Computed values

Within LAK on r²SCAN geometries, an O atom (bonded to 1 Ga and 3 Zn; 3.03 Å from the defect) at an O vacancy (charge 0; the missing O was bonded to 1 In, 1 Ga and 1 Zn; nearest metals Ga at 1.5 Å, Zn at 1.7 Å, In at 2.3 Å, Zn at 3.0 Å and Zn at 3.2 Å) in InGaZnO4 (amorphous, low density, 5.24 g/cm³) (remark: such values missed their lab check; a learned potential made the glass; the structure isn't a minimum in HSE06) is found to have a ¹⁷O quadrupolar coupling constant C_Q of 2.73 MHz.